1. ZnCo5Mg2B2 (#127): r²SCAN Co 3d projected DOS at the Fermi level (states/eV per Co atom) 0.60, Zn 3d projected DOS at the Fermi level (states/eV per Zn atom) 0.015, B 2p projected DOS at the Fermi level (states/eV per B atom) 0.13
2. RhPt9Ga2 (P4/mmm): r²SCAN Rh 4d projected DOS at the Fermi level (states/eV per Rh atom) 2.03, Pt 5d projected DOS at the Fermi level (states/eV per Pt atom) 0.98, Ga 4s projected DOS at the Fermi level (states/eV per Ga atom) 0.093, Ga 4p projected DOS at the Fermi level (states/eV per Ga atom) 0.11